Computed values

* HfCl4 adsorbate on the clean (110) surface of tantalum, coverage 0.81 per nm², intact: r2SCAN+rVV10 (remark: partly dissociated, with a bond stretched by over 18%) shortest adsorbate–surface Hf–Ta distance 2.76 Å, shortest adsorbate–surface Cl–Ta distance 2.59 Å, largest change in hafnium-chlorine bond length on adsorption 0.532 Å